DFT results

Si0.5Ge0.5(100)-(2×1) slab with every dimer atom bonded to a single H, etch step (*Ge)2(*SiH)GeH + HF(g) → (*Ge)2GeHF + *SiH2 (HF breaking the Ge-Si dimer bond), cell area 1.22 nm² by r²SCAN+rVV10 (remark: one random arrangement of the alloy) -> length of the new Ge-F bond in the product 1.76 Å, length of the new Si-H bond in the product 1.48 Å
hydrogen-terminated germanium (110) with one Ge-H bond per top-layer atom, etch step (*Ge)(*GeH)GeF2 + HF(g) → (*Ge)GeF3 + *GeH2 (HF breaking the Ge-Ge chain bond; once the site has reacted with 1 HF), in-plane cell area of 1.36 nm² by r²SCAN+rVV10 -> length of the new Ge-F bond in the product 1.75 Å, length of the new Ge-H bond in the product 1.53 Å